Computed values

formula  system  method  remark  distance from Ga to its nearest atom [Å]
H-free amorphous silicon oxycarbide (9% C) with one extra Ga atom  charge +3, mean over cells' lowest sites  r2SCAN  this method missed its lab check; the glass is a bond-switching model  1.92
extra gallium atom in fluorosilicate glass (SiOF) with F content of 7%  charge +1, mean over cells' lowest sites  r2SCAN  this method missed its lab check; the glass is a bond-switching model  2.54